First-principles data

We ran optB88-vdW//rev-vdW-DF2 on scission of surface-bound CCCCC into surface-bound CCCC and a carbon adatom on Ru(0001) (remark: the same calculation in rev-vdW-DF2 missed its lab check) and found that its activation barrier from the adsorbed reactant is 1.05 eV. When the dissociation of adsorbed Hf(NH₃)Cl₄ into adsorbed Hf(NH₂)Cl₄ and H on the Hf/N-terminated HfN(100) surface is calculated with RPBE//rev-vdW-DF2 (remark: the program warned about an electronic state; a much lower path may exist), the activation barrier from the adsorbed reactant is 1.72 eV. When the reaction AlH(acac)* → Al(acac)* + H* on Cu(111) (acac: acetylacetonate) is calculated with r2SCAN+rVV10//rev-vdW-DF2 (remark: the same calculation in rev-vdW-DF2 missed its lab check), the activation barrier from the adsorbed reactant is 0.23 eV. We ran optB88-vdW//rev-vdW-DF2 on the reaction cyclo[C(CH2CH3)CH2CH2CHCH]* → EtCpH* + H* on Ni/Si-terminated NiSi(010) (axes b < a < c) (EtCpH: 1-ethylcyclopentadiene) (remark: the same calculation in rev-vdW-DF2 missed its lab check) and found that its activation barrier from the adsorbed reactant is 0.57 eV. When MoO₃* dissociation to MoO₂* + O* at the (321) surface of molybdenum is calculated with RPBE//rev-vdW-DF2, the activation barrier from the adsorbed reactant is 0.46 eV and the energy of the transition state relative to the gas-phase reactant is -5.42 eV. When the surface reaction cyclo[CH(SiH)CHCHCHCH]* → cyclo[CH(Si)CHCHCHCH]* + H* on a δ-Ni₂Si(100) surface terminated by Ni (axes chosen so that b < a < c) is calculated with r2SCAN+rVV10//rev-vdW-DF2 (remark: the same calculation in rev-vdW-DF2 missed its lab check), the activation barrier from the adsorbed reactant is 0.07 eV. We ran RPBE//rev-vdW-DF2 on the reaction CHNH(a) → CNH(a) + H(a) on RhSi(011) in the MnP structure with Si termination (axes b < a < c) and found that its activation barrier from the adsorbed reactant is 1.24 eV. We ran rev-vdW-DF2 on the reaction MoO(OH)* → MoO2* + H* on Si-terminated hexagonal MoSi2(10-11) (remark: this method missed its lab check) and found that its activation barrier from the adsorbed reactant is 0.64 eV.